formula, case, functional, remark, contact hyperfine parameter for O-17 [MHz], smallest-magnitude principal value of the ¹⁷O hyperfine tensor [MHz], ¹⁷O hyperfine coupling Ayy (intermediate-magnitude principal value) [MHz], ¹⁷O HFC tensor principal value of greatest magnitude [MHz]
non-crystalline InGaZnO4, "O atom (neighbours Ga at 1.85 Å (which has 3 O), Zn at 1.92 Å (5 O), In at 2.14 Å (5 O), Zn at 2.16 Å (4 O); 2.58 Å from the defect) at an O vacancy (charge +1; the missing O was bonded to 1 In, 1 Ga and 2 Zn; nearest metals Ga at 1.8 Å, Zn at 2.1 Å, Zn at 2.1 Å, In at 2.7 Å and In at 3.2 Å)", LAK on r2SCAN geometries, not checked against measurements; a learned potential made the glass; this form is never the stable one in HSE06, -46.0, -36.9, -37.4, -63.7